Formula; Case; Theory; Result
co-substituted antipolar Pbca-HfO₂ with Gd at a cation fraction of 6.25% and F at an anion fraction of 3.12%; zero external stress, random alloy modelled by one Hf₃₀Gd₂O₆₂F₂ SQS; r2SCAN+rVV10; "effective coordination number of Gd 7.0; mean bond length of gadolinium atoms 2.277 angstrom; effective coordination number of Hf 6.8; mean bond length of hafnium atoms 2.136 angstrom; effective coordination number of O 3.4; mean bond length of oxygen atoms 2.138 angstrom"
gadolinium-doped Hf₀.₅Zr₀.₅O₂, antipolar orthorhombic phase (Pbca), 12.5% of cation sites doped, 3.12% of oxygen sites vacant as compensation; coherent with the (001) plane of the polar phase at -2% biaxial strain, in its own most stable orientation, one SQS supercell (Hf₁₄Zr₁₄Gd₄O₆₂); r2SCAN+rVV10; "effective coordination number of Gd 6.7; mean bond length of gadolinium atoms 2.313 angstrom; effective coordination number of Hf 6.6; mean bond length of hafnium atoms 2.122 angstrom; effective coordination number of Zr 6.6; mean bond length of zirconium atoms 2.139 angstrom"